First-principles data

(100) facet of HfF4, reaction Hf* + 4 F* + 2 CF3COOH(g) → Hf vacancy + HfF2(CF3COO)2(g) + 2 HF(g) at a top Hf atom (originally bonded to 6 F), 1.52 nm² slab cell | RPBE//r²SCAN+rVV10 (remark: r2SCAN+rVV10 missed its lab check on which materials etch) | ΔE_rxn per atom removed (overall reaction): 1.65 eV
fluorinated bixbyite In2O3(111), with 3.4 F per nm², reaction In* + 3 F* + 2 H2(g) → In vacancy + InH2F(g) + 2 HF(g) at a top In atom (originally bonded to 3 O and 3 F), 1.78 nm² cell | RPBE//r²SCAN+rVV10 (remark: r2SCAN+rVV10 missed its lab check on which materials etch) | ΔE_rxn per atom removed (overall reaction): 4.34 eV
periodic bulk crystal of GaF3 [R-3c], etch reaction GaF3(s) + 3 HI(g) → GaI3(g) + 3 HF(g) | HSE06-D3(BJ)//r²SCAN+rVV10 (remark: only r2SCAN+rVV10 has a lab check's verdict) | ΔE_rxn per atom removed (overall reaction): 0.48 eV
fluorinated α-Al2O3(0001), with 15.3 F per nm², reaction Al* + 3 F* + C2H6(g) → Al vacancy + AlF2(C2H5)(g) + HF(g) at a top Al atom (originally bonded to 3 O and 3 F), 1.37 nm² cell | ωB97M-V//r²SCAN+rVV10 (remark: r2SCAN+rVV10 missed its lab check on which materials etch) | ΔE_rxn per atom removed (overall reaction): 6.46 eV